Computed values

r2SCAN meta-GGA predicts that Sr₂CaMgCu₄As₄ in C2/m (at the lattice parameters of Sr₂CaMgCu₄P₄) has a mean distance to the nearest neighbour of 2.548 Å and a mean distance from the As site to its 3 nearest neighbours of 2.333 Å. r2SCAN meta-GGA gives Cd₂Ga₂O₅ in R3m ([0001], [112̄0] shear strain component = +3.6%) a mean distance to the nearest neighbour of 2.037 Å, a shortest distance from O to its first shell of neighbours of 1.898 Å and a longest distance from O to its first shell of neighbours of 2.212 Å.